Simulation summary

Crystal; Space group; Method; Volume per atom [Å3/atom]
CeNiIn₄; Cmcm; DFT-r2SCAN; 22.6
CsNa₂CeI₆; R3; r2SCAN+U; 45.5
Cs₂KNpO₄; P2/m; DFT-r2SCAN; 20.5
Ti₄AlGe₆Si; I4̄m2; DFT-r2SCAN; 15.7